Computed values

| formula | case | method | nearest-neighbour Cr–As distance, charge state +1 [angstrom] | Δr(Cr) from the lattice site, q = +1 [angstrom] | nearest-neighbour Cr–As distance, charge state 0 [angstrom] | Δr(Cr) from the lattice site, q = 0 [angstrom] |
|---|---|---|---|---|---|---|
| indium monoarsenide | Cr-for-In substitution | HSE06 | 2.47 | 0.09 | 2.49 | 0.03 |